formula  symmetry  method  magnetic moment [μB/atom]
Fe3Cr2P6TeO24  R3  r2SCAN+U  0.00